{"formula": "CH2C(C)CH* + O* → CH2C(C)C* + OH* on Ru(0001)", "xc": "harmonic transition-state theory on r2SCAN+rVV10//rev-vdW-DF2", "remark": "the same calculation in rev-vdW-DF2 missed its lab check on barriers", "log10 of the forward rate constant in s⁻¹ at 200 °C, per site at unit coverages": -5.8, "log10 of the forward rate constant in s⁻¹ at 300 °C, per site at unit coverages": -2.5, "log10 of the forward rate constant in s⁻¹ at 400 °C, per site at unit coverages": -0.1, "log10(k_rev/s⁻¹) at 300 °C, per site at unit coverages": 5.0}
{"formula": "SiFCH3(ads) → SiCH3(ads) + F(ads) on the Mo(110) surface", "xc": "harmonic transition-state theory on RPBE//rev-vdW-DF2", "log10 of the forward rate coefficient in s⁻¹ at 200 °C": 11.8, "log10 of the forward rate coefficient in s⁻¹ at 300 °C": 12.0, "log10 of the forward rate coefficient in s⁻¹ at 400 °C": 12.1, "log10(k_rev/s⁻¹) at 300 °C, per site at unit coverages": 6.6}